Simulation summary

Task: estimate the r2SCAN meta-GGA result for one impact of a neutral 75 eV Ar atom on pristine ruthenium (0001) surface (incident along the normal, aimed at a point 0.1 Å from the highest Ru atom, on a line that passes 0.10 Å from Ru at the top and 1.48 Å from Ru 2.0 Å below the top, slab at 0 K) (remark: not checked against measurements; not converged with the k-mesh; one trajectory, not a mean).
Answer: net energy change of the relaxed slab plus any departed species at rest, relative to the pristine slab and the free projectile 5.93 eV